Simulation summary

| Crystal | Space group | Theory | Remark | Result | observed |
|---|---|---|---|---|---|
| VNi₂Ga | Fm-3m | DFT-PBEsol | - | refractive index n (λ = 193 nm) 1.704 | - |
| CsH₂I | Pmmn | PBEsol+D3(BJ) | - | refractive index n (λ = 193 nm) 2.160; optical extinction coefficient at a wavelength of 193 nm 1.185; orientationally averaged refractive index in the long-wavelength limit 1.767 | - |
| Lu₄Te₃S₂O₂ | C2 | DFT-HSE06 | - | refractive index n (λ = 193 nm) 2.279; optical extinction coefficient at a wavelength of 193 nm 1.755 | - |
| RuPt₇Al₈ | Pm-3m | v2-sregTM | - | refractive index n (λ = 193 nm) 2.197; optical extinction coefficient at a wavelength of 193 nm 1.733 | - |
| Lu4Te3SO3 | C2 | DFT-r2SCAN | - | refractive index n (λ = 193 nm) 2.180; optical extinction coefficient at a wavelength of 193 nm 1.734 | - |
| B2 ruthenium monoaluminide | Pm-3m | DFT-r2SCAN | - | refractive index n (λ = 193 nm) 2.293; optical extinction coefficient at a wavelength of 193 nm 0.858 | - |
| D03 WTa3 | Fm-3m | optB88-vdW | - | refractive index n (λ = 193 nm) 0.917 | - |
| Au5Sn | R32 | DFT-r2SCAN | doubtful: two programs disagree under PBEsol | refractive index n (λ = 193 nm) 1.492 | - |
| Al6AsP5 | R3 | DFT-r2SCAN | doubtful | refractive index n (λ = 193 nm) 1.709 | - |
| dimagnesium silicide (Mg₂Si) | Fm-3m | MS-PBEl | doubtful | refractive index n (λ = 193 nm) 0.459 | refractive index 4 (at 550 nm, approximate value) |